First-principles data

r²SCAN gives an O atom (bonded to 3 In and 1 Zn; to 2 In and 1 Zn without the defect; 3.46 Å from the defect) at an O vacancy holding one H (charge -1; as H on metal; the missing O was bonded to 2 In, 1 Ga and 1 Zn; nearest metals Zn at 1.8 Å, Ga at 1.9 Å, In at 2.0 Å, In at 2.6 Å and In at 3.8 Å) in a-InGaZnO4 at a low density of 5.24 g/cm³ (remark: such values missed their lab check; a learned potential made the glass; it may ionize in a larger cell; metals trap two of the electrons, and in HSE06 such forms are almost never as stable as charge +1) a C_Q(¹⁷O) of 2.25 MHz and a quadrupolar asymmetry parameter ηQ of 0.12.
transition-state theory on r²SCAN+rVV10 predicts that bis(cyclopentadienyl)cobalt adsorbed on a full inhibitor layer of acetic acid (bound by AcOH + OH* → C2H3O2* + H2O; 3.4 per nm²) on amorphous SiO2 with 4.1 OH/nm² (A = 1.45 nm², P = 10 Pa) (remark: not checked against measurements; one patch of a glass that a learned potential made; the slab has a lower form; with estimated vibrations) has a common logarithm of the fraction of sites occupied by the intact molecule at equilibrium at 250 °C, disregarding reactions of -7.2.